Calculated properties

NbTiBa2O6 [P4/mmm] by MACE-MPA-0 (machine-learned potential) → incompressibility 156 GPa
SnPdAg2 [Pmmn] by PET-MAD-S 1.6 (machine-learned potential) → incompressibility 95 GPa
h-tungstia [P6/mmm] by PET-MAD-S 1.6 (machine-learned potential) → incompressibility 170 GPa [experimental value: WO3 (P21/c): bulk modulus = 27 GPa]
Pt4Ru [I4/mmm] by PBE → incompressibility 263 GPa
SnSi5C6 [P3m1] by PET-MAD-S 1.6 (machine-learned potential) → incompressibility 197 GPa
Hf2SrBaO6 [I-42m] by PBE → incompressibility 152 GPa
In2Ga3AlAsP5 [P1] by PET-MAD-S 1.6+D3(BJ) (machine-learned potential) → incompressibility 74 GPa
Al2GaAsSb2 [Imm2] by PBEsol → incompressibility 58 GPa
Hg3Cd2SeTe4 [Cm] by Stillinger-Weber (force field) → incompressibility 44 GPa
gallium monophosphide by PET-MAD-S 1.6 (machine-learned potential) → incompressibility 78 GPa [experimental value: bulk modulus = 89 GPa (cubic)]
Zr2CN [P4/mmm] by r2SCAN → incompressibility 248 GPa
PbSnMgBr6 [P312] by PET-MAD-S 1.6+D3(BJ) (machine-learned potential) → incompressibility 33 GPa
TlLi3Te3 [Pm-3m] by PBEsol → incompressibility 31 GPa
NiPdPtFe [Pmmm] by EAM (force field) → incompressibility 194 GPa
Hf2SSe2Te [P3m1] by rev-vdW-DF2 → incompressibility 33 GPa
ZnCd3S2Te2 [Cmm2] by PET-MAD-S 1.6 (machine-learned potential) → incompressibility 49 GPa
AlSc2YN4 [C2/m] by PBE → incompressibility 185 GPa
V2TaB6 [R-3m] by PET-MAD-S 1.6 (machine-learned potential) → incompressibility 241 GPa
elemental iron [Fm-3m] by PET-OMat-S (machine-learned potential) → incompressibility 109 GPa [experimental value: Fe (Im-3m): bulk modulus = 165 GPa]
Zn2HgCd2SeS4 [Cm] by Stillinger-Weber (force field) → incompressibility 70 GPa
Si3C2Ge [Imm2] by MACE-MPA-0 (machine-learned potential) → incompressibility 154 GPa
ScHoSb2 [R-3m] by MACE-MPA-0 (machine-learned potential) → incompressibility 64 GPa
Al2In2Se3S3 [C2] by PET-MAD-S 1.6 (machine-learned potential) → incompressibility 80 GPa
Li6Cl4IBr [Cmmm] by PBEsol+D3(BJ) → incompressibility 34 GPa